First-principles data

Task: estimate the r2SCAN+rVV10 result for the reaction S-S + CH3OH → S-OCH3 + H-S of one molecule with one S-S bond in amorphous GeS2 (at one 2.06 Å bond picked for a low transition state, with the attacked S bonded to 1 S and 1 Ge, and the leaving S to 1 S and 1 Ge at an angle of 93° to the bond, in the product) (remark: a learned potential made the glass).
Answer: S···S separation between the attacked centre and the departing atom 3.40 Å, internuclear distance r between the attacked sulfur and the oxygen of the attacking molecule 1.66 Å, internuclear distance r from the transferred H to the O of the attacking molecule 4.66 Å and distance of the transferred hydrogen atom from the leaving sulfur atom 1.35 Å